Simulation summary

Calculations on the (001) surface of TiSe in Pnma (9.3 Å film) with DFT-PBEsol yield a DOS within ~0.2 eV of EF of 1.395 states/eV per atom. With MACE-MPA-0 (machine-learned potential), we obtain for a neutral O vacancy (next to 2 Hf) in Ba2ZrHfO6 in P4/mmm (30-atom cell, from the pure elements) a formation energy of 6.41 eV. With DFT-r2SCAN, we obtain for a (001)-oriented surface of Co3Ni2Si10 in C2/m, No. 12 (8.0 Å film) a DOS within ~0.2 eV of EF of 0.466 states/eV per atom. With DFT-PBE, we obtain for a (110)-oriented surface of CrCo in P4/mmm, No. 123 (6.9 Å film) (remark: doubtful: it includes the strain energy of another functional's geometry) a surface energy per unit area of 3.28 J/m^2. Calculations on the (100) surface of HfCoNiSi2 in I-4m2 (5.5 Å film) with DFT-PBEsol yield a mean nearest-neighbour distance of 2.310 Å, a geometric slab thickness excluding atomic radii of 4.153 Å and a shortest interatomic contact of 2.162 Å. With DFT-r2SCAN, we obtain for a (010)-oriented surface of LiCaN in Pnma, No. 62 (7.3 Å film) a calculated VBM–CBM gap of 1.02 eV. With DFT-PBEsol, we obtain for a (110) film of IrCoAl2 (about 8 Å thick, with Ge for the outermost Al) a mean nearest-neighbour distance of 2.499 Å, a thickness excluding van der Waals radii of 6.537 Å and a distance from a substituted site to the nearest host atom in the film of 2.525 Å. With HSE06@PBE, we obtain for a neutral Ga monovacancy (V_Ga) (site 2 of 2) in Ga5AlN6 in P31m, No. 157 (36-atom cell) a calculated largest spacing between adjacent energy levels near the Fermi level of 1.416 eV, a calculated HOMO-LUMO gap of 0.450 eV, a M_tot per cell of 2.998 μB and a highest spin magnetic moment among all atomic sites of 0.242 μB.